DFT results

## BrNaTeYb (P4/mmm, No. 123)
hybrid DFT (HSE06) results
calculated lowest direct bandgap: 1.92 eV

## BaI4Mg (I-4, No. 82)
hybrid DFT (HSE06) results
calculated lowest direct bandgap: 4.15 eV

## O8Pt3Sr2 (R-3m, No. 166)
hybrid DFT (HSE06) results
calculated lowest direct bandgap: 2.61 eV

## BeCuN (I4/mmm, No. 139)
hybrid DFT (HSE06) results
calculated lowest direct bandgap: 1.88 eV
crystal density: 4.91 g/cm³
energy relative to competing phases: 294 meV/atom

## Cl6Cs2CuSb (Fm-3m, No. 225)
hybrid DFT (HSE06) results
calculated lowest direct bandgap: 2.98 eV
crystal density: 3.82 g/cm³
energy relative to competing phases: 43 meV/atom

## AsLiSr (Pnma, No. 62)
hybrid DFT (HSE06) results
calculated lowest direct bandgap: 1.69 eV

## K3SbSe4 (potassium tetraselenoantimonate) (R3c, No. 161)
DFT (PBE) results
calculated lowest direct bandgap: 1.42 eV

## F5LiMn (Pmmn, No. 59)
r2SCAN+rVV10 results
calculated lowest direct bandgap: 1.86 eV